When the Ni_{Rh} defect in Sr2Rh2Ga3 (#12) (1 in 8) is calculated with DFT-LDA (remark: doubtful: it includes the strain energy of another functional's geometry), the ΔE_sub is 0.77 eV. When the Mn_{Ti} defect in TiAl2 (#194) (1 in 12) is calculated with DFT (r2SCAN), the ΔE_sub is 1.21 eV. We ran MACE-MPA-0 (machine-learned potential) on the Au_{Cu} defect (site 1 of 2) in luzonite (Cu3AsS4) (1 in 12) and found that its ΔE_sub is 0.97 eV. When Ta substituting for Au in Au3Cu (Pm-3m) (1 in 24) is calculated with DFT (PBEsol), the ΔE_sub is 0.40 eV. We ran DFT (r2SCAN) on Mn substituting for Ni in MgNiO2 (Pmmm) (1 in 8) and found that its ΔE_sub is -1.36 eV. When Al substituting for Si (site 1 of 3) in Mn11Si5 (Pm-3m) (1 in 10) is calculated with PET-OMat-S (machine-learned potential), the ΔE_sub is 0.40 eV. When the N_{C} defect in Ta4NbC4 (#87) (1 in 16) is calculated with r2SCAN+rVV10, the ΔE_sub is -0.87 eV. When the Zn_{Al} defect (site 2 of 2) in Ga2AlAs3 (#146) (1 in 4) is calculated with PET-OMat-S (machine-learned potential), the ΔE_sub is 0.78 eV. We ran PET-OMat-S (machine-learned potential) on the Se_{Te} defect in ZrOTe (#129) (1 in 8) (remark: doubtful: it includes the strain energy of another functional's geometry) and found that its ΔE_sub is -0.73 eV. We ran r2SCAN+rVV10 on the Pb_{Al} defect in ordered Ga0.75Al0.25P (#20) (1 in 8) and found that its ΔE_sub is 3.02 eV. We ran MACE-MPA-0 (machine-learned potential) on the Ge_{Sn} defect in MgTl2SnS4 (#121) (1 in 4) and found that its ΔE_sub is -0.12 eV. When a vanadium substitutional on aluminum in chalcopyrite silver aluminum ditelluride (1 in 8) is calculated with hybrid DFT (HSE06), the ΔE_sub is 0.28 eV. We ran DFT (r2SCAN) on the Sn_{V} defect in B-divanadium pentoxide (1 in 12) and found that its ΔE_sub is 4.75 eV. When the Cd_{Ag} defect in Ag2HgSnS2Te2 (#42) (1 in 8) is calculated with MACE-MPA-0+D3(BJ) (machine-learned potential), the ΔE_sub is -0.65 eV. When the Pb_{In} defect in ScZrIn (#194) (1 in 12) is calculated with DFT (r2SCAN), the ΔE_sub is -0.11 eV. We ran SCAN+rVV10 on the Cl_{Te} defect (site 1 of 6) in HgZn2Te3 (#8) (1 in 18) (remark: doubtful: it includes the strain energy of another functional's geometry) and found that its ΔE_sub is -0.11 eV. We ran hybrid DFT (HSE06) on the Fe_{Ni} defect in Ni3Ga7 (#229) (1 in 12) and found that its ΔE_sub is 2.83 eV. We ran r2SCAN+D3(BJ) on the Sn_{Fe} defect (site 1 of 2) in iron trichloride (#1) (1 in 8) (remark: doubtful: it includes the strain energy of another functional's geometry) and found that its ΔE_sub is 0.43 eV. We ran DFT (r2SCAN) on the Mo_{Ta} defect in MgTiTa (#129) (1 in 8) and found that its ΔE_sub is -0.36 eV. When the Be_{Pt} defect in L12 TiPt3 (#221) (1 in 24) is calculated with r2SCAN+SOC, the ΔE_sub is 1.04 eV. When the Ba_{Fr} defect in Fr2AgAsBr6 (#225) (1 in 8) is calculated with optB88-vdW (remark: doubtful: it includes the strain energy of another functional's geometry), the ΔE_sub is -1.59 eV. We ran r2SCAN+D3(BJ)-ATM on the Si_{O} defect in delafossite ScCuO2 (#166) (1 in 14) and found that its ΔE_sub is 7.64 eV. We ran PET-MAD-S 1.6 (machine-learned potential) on Pb substituting for Pt in L11 PtCu (R-3m) (1 in 16) and found that its ΔE_sub is 1.46 eV. When the B_{S} defect in NaCl-type scandium monosulphide (1 in 16) is calculated with TM (remark: doubtful: it includes the strain energy of another functional's geometry), the ΔE_sub is 2.19 eV.